{"compound": "TaNb5P6", "space_group": "Imm2", "method": "r²SCAN", "calculated band gap [eV]": 0.00}
{"compound": "TiGeSi4N8", "space_group": "F-43m", "method": "GFN1-xTB (tight binding)", "min. optical phonon freq. at Γ (imag. as negative) [1/cm]": 201.3}
{"compound": "Cd4SeTe3", "space_group": "Pmm2", "method": "Stillinger-Weber (force field)", "bulk modulus [GPa]": 45}
{"compound": "TaSi4Ge5", "space_group": "I-4m2", "method": "SevenNet-0 (machine-learned potential)", "single-crystal elastic constant C44 [GPa]": 10.36}
{"compound": "Au2AgInSn4", "space_group": "Pmn2_1", "system": "under 0.5 GPa pressure", "method": "PBEsol", "density of states within about 0.4 eV of the Fermi energy [states/eV per atom]": 0.413}
{"compound": "Sc2V2GeSi", "space_group": "P4mm", "system": "+1% strain applied along the [100] axis", "method": "LDA", "density of states within about 0.2 eV of the Fermi energy [states/eV per atom]": 1.119, "largest atomic spin magnetic moment [μB]": 0.000}
{"compound": "Ba3BPO7", "space_group": "P63mc", "system": "+1.5% uniaxial strain along [0001], other dimensions held", "method": "r²SCAN", "mean nearest-neighbour (NN) spacing [Å]": 1.782, "shortest center-to-vertex distance in the O coordination polyhedron [Å]": 1.392, "distance from O to its farthest first-shell neighbor [Å]": 1.542}
{"compound": "Ga4N3As", "space_group": "P3m1", "system": "+3% uniaxial strain along [1-100]", "method": "LDA", "unit-cell parameter a [Å]": 3.376, "lattice parameter c [Å]": 11.19, "crystallographic density D_x [g/cc]": 6.059, "mean nearest-neighbour (NN) spacing [Å]": 1.992, "shortest center-to-vertex distance in the As coordination polyhedron [Å]": 2.290, "distance from As to its farthest first-shell neighbor [Å]": 2.455}